{"formula": "ZrNb3O8", "sg": "Pmmm", "xc": "r²SCAN", "remark": "doubtful: it includes the strain energy of another functional's geometry", "heat of formation [eV per atom]": -2.9}
{"formula": "tetragonal SnBi₂Te₄", "sg": "I-4m2, No. 119", "xc": "GGA-PBE", "heat of formation [eV per atom]": -0.1, "lab value": "SnBi2Te4 (R-3m): formation enthalpy -170.5 kJ/mol (298 K, EMF)"}
{"formula": "orthorhombic CoCuAl", "sg": "Imma, No. 74", "xc": "PET-OMat-S (machine-learned potential)", "heat of formation [eV per atom]": -0.1}
{"formula": "Hf3VFe2Si6", "sg": "Immm", "xc": "GGA-PBE", "heat of formation [eV per atom]": -0.6}